{"formula": "NaAg2SbO4", "sg": "P2/c", "xc": "r²SCAN", "net magnetization [μ_B/atom]": 0.00}
{"formula": "RbLiI2", "sg": "Pna2_1", "xc": "r²SCAN", "net magnetization [μ_B/atom]": 0.00}
{"formula": "Li2PbGeS4", "sg": "I-42m", "xc": "r²SCAN+rVV10", "net magnetization [μ_B/atom]": 0.00}
{"formula": "VS3", "sg": "Ama2", "xc": "r²SCAN", "remark": "the magnetic order is undecided", "net magnetization [μ_B/atom]": 0.00}